crystal & symmetry & case & theory & remark & result \\
\hline
hafnon (hafnium(IV) silicate) & - & (V$_{\mathrm{O}}$–P$_{\mathrm{Si}}$) defect complex, charge 0, spin 1/2, about Cs symmetry, nucleus: Hf with 7 O at 2.11 to 2.26 Å, with the most spin & r²SCAN on HSE06 geometries & this charge is never the stable one & net spin within the atom's Voronoi cell 0.346 electrons \\
4H-SiC & P63mc & Mo on Si's site, 4H polytype, charge +1, spin 1/2, on the quasi-cubic site of Si, about Cs symmetry, nucleus: C with 4 Si at 1.87 to 1.89 Å, 4.37 Å from the atom with the most spin, mean of 2 alike & r²SCAN on HSE06 geometries & - & net spin within the atom's Voronoi cell 0.002 electrons \\
germanium & - & Y$_{\mathrm{Ge}}$ center, at the measured lattice, charge 0, spin 1/2, about C3v symmetry, nucleus: Y with 10 Ge at 2.69 to 3.58 Å, part of the defect, 3.58 Å from the atom with the most spin & DFT-HSE06 & this charge is never the stable one; probably depends on the cell's size; sensitive to the k-mesh & net spin within the atom's Voronoi cell 0.010 electrons; local s-channel spin population (PAW-sphere projection) 0.010 electrons; p-orbital spin population in the atom's PAW sphere 0.007 electrons; d-orbital spin population in the atom's PAW sphere -0.008 electrons; f component of the site's PAW-sphere spin magnetisation 0.003 electrons \\
diamond cubic Si & Fd-3m & Pt on Si's site next to Se on Si's site, charge +1, spin 1/2, about C1 symmetry, nucleus: Si with 4 Si at 2.35 to 2.36 Å, 5.97 Å from the atom with the most spin & r²SCAN on HSE06 geometries & sensitive to the k-mesh & net spin within the atom's Voronoi cell 0.029 electrons \\
monoclinic hafnium(IV) oxide & - & (Sc$_{\mathrm{Hf}}$–N$_{\mathrm{O}}$) defect complex, charge +1, spin 1/2, on the O site with 3 Hf at a mean 2.08 Å, about C1 symmetry, nucleus: Sc with 6 O at 2.05 to 2.26 Å and 1 N at 2.13 Å, part of the defect, 2.13 Å from the atom with the most spin & DD-PBE0 on HSE06 geometries & - & net spin within the atom's Voronoi cell -0.003 electrons \\
aluminium nitride & - & (Y$_{\mathrm{Al}}$–Ge$_{\mathrm{Al}}$) defect complex, charge 0, spin 1/2, about C1 symmetry, nucleus: Ge with 4 N at 1.91 to 1.96 Å, part of the defect and with the most spin & r²SCAN on HSE06 geometries & this charge is never the stable one & net spin within the atom's Voronoi cell 0.272 electrons \\
zinc-blende Si$_{0.5}$Ge$_{0.5}$ & - & (Ga$_{\mathrm{Si}}$–Ga$_{\mathrm{Si}}$) defect complex, an ordered alloy, charge -1, spin 1/2, about C2v symmetry, nucleus: Si with 4 Ge at 2.40 Å, 9.92 Å from the atom with the most spin, mean of 2 alike & PBEsol on HSE06 geometries & the cell is far too small for this state & net spin within the atom's Voronoi cell 0.011 electrons \\
monoclinic zirconium(IV) oxide & P2$_1$/c & Au$_{\mathrm{Zr}}$ center, charge 0, spin 1/2, about C1 symmetry, nucleus: Au with 4 O at 1.94 to 2.01 Å, part of the defect, 3.03 Å from the atom with the most spin & DD-PBE0 on HSE06 geometries & this charge is never the stable one & net spin within the atom's Voronoi cell 0.010 electrons \\
HfZrO4 & Pc & Sc on Hf's site next to W on Hf's site, polar orthorhombic phase, Hf and Zr in alternate (001) planes, charge 0, spin 1/2, about C1 symmetry, nucleus: Zr with 7 O at 2.03 to 2.27 Å, 3.41 Å from the atom with the most spin & DFT-HSE06 & - & net spin within the atom's Voronoi cell 0.007 electrons; local s-channel spin population (PAW-sphere projection) 0.001 electrons; d-orbital spin population in the atom's PAW sphere 0.005 electrons \\
zinc-blende GaAs & F-43m & N on As's site next to Sn on Ga's site, charge 0, spin 1/2, about C3v symmetry, nucleus: Ga with 4 As at 2.45 to 2.46 Å, 6.47 Å from the atom with the most spin, mean of 3 alike & PBEsol on HSE06 geometries & a mean over unlike nuclei or directions & net spin within the atom's Voronoi cell 0.019 electrons \\
sapphire (aluminum(III) oxide) & - & (Zr$_{\mathrm{Al}}$–Si$_{\mathrm{Al}}$) defect complex, charge +1, spin 1/2, about C1 symmetry, nucleus: Al with 6 O at 1.84 to 1.98 Å, 3.66 Å from the atom with the most spin & PBEsol on HSE06 geometries & this charge is never the stable one & net spin within the atom's Voronoi cell 0.003 electrons \\
carbon & Fd$\bar{3}$m & (Sn$_{\mathrm{C}}$–Be$_{\mathrm{C}}$) defect complex, charge +1, spin 1/2, about Cs symmetry, nucleus: Sn with 6 C at 1.97 to 2.28 Å and 1 Be at 2.08 Å, part of the defect, 2.0 Å from the atom with the most spin & DD-PBE0 on HSE06 geometries & - & net spin within the atom's Voronoi cell 0.022 electrons \\
rutile tin(IV) oxide & - & (Zn$_{\mathrm{Sn}}$–Zn$_{\mathrm{Sn}}$) defect complex, charge -3, spin 1/2, about Cs symmetry, nucleus: Sn with 6 O at 2.00 to 2.08 Å, 4.66 Å from the atom with the most spin & PBEsol on HSE06 geometries & a mean over unlike nuclei or directions; another electronic state than HSE06's & net spin within the atom's Voronoi cell 0.001 electrons \\
beta-trisilicon tetranitride & - & (V$_{\mathrm{N}}$–Hf$_{\mathrm{Si}}$) defect complex, charge 0, spin 1/2, on the N site with 3 Si at a mean 1.73 Å, about Cs symmetry, nucleus: N with 2 Si at 1.71 Å and 1 Hf at 2.07 Å, 2.07 Å from the atom with the most spin & r²SCAN on HSE06 geometries & - & net spin within the atom's Voronoi cell 0.054 electrons \\